First-principles data

HSE run on FeH₆P₃O₁₂ (R3̄c, rhombohedral) finished: theoretical minimum direct band gap = 4.39 eV